Computed values

SevenNet-l3i5 (machine-learned potential) gives FeNiP (P4/nmm, #129) an atomic volume of 10.8 Å^3/atom.